formula & space group & functional & formation energy [eV per atom] \\
\hline
gallium tin oxide (Ga$_{2}$SnO$_{3}$) & P2$_{1}$, #4 & r2SCAN+rVV10 & -1.74 \\
Ti$_{2}$CN$_{4}$ & P1, #1 & r2SCAN+rVV10 & -1.11 \\